Computed values

crystal, space group, system, functional, remark, electron affinity χ [eV]
ZrPtSSe3, Pm, "sheet, 2 layers", r²SCAN+D3(BJ)-ATM, doubtful, 4.8
CdNiF4, -, "(010) film, about 10 Å thick ({110} on the underlying tetragonal axes), with H for the outermost F", HSE, doubtful, 4.0
HfSSe, #15, "sheet, 1-layer-thick film", HSE06+D3, -, 4.8
WMoS2Te2, -, sheet, GGA-PBEsol, doubtful, 3.3
ordered Sc0.5Ga0.25Al0.25N, #12, "(010) facet, d_slab = 6.1 Å", HSE, -, 2.1
Al2CaSe4, #97, "(100) facet, d_slab = 11.2 Å", HSE, -, 3.1
InGa5N6, C2, "(100) surface, 14.6 Å film", PBEsol+D3(BJ), -, 4.6
Bi2GeSe5Sn, #8, "(010) facet, d_slab = 8.7 Å", GGA-PBEsol, -, 4.4
ClCs3F2, #164, "(11-20) facet, d_slab = 11.0 Å", HSE, -, 0.8
AsCuIn2Se2, #119, "(100) facet, d_slab = 4.2 Å", GGA-PBEsol, -, 4.3
CdClI, #11, "sheet, 3 ML", DFT-LDA, -, 4.3
Br2Li5N, #71, "(010) facet, d_slab = 14.9 Å", r²SCAN, -, 1.5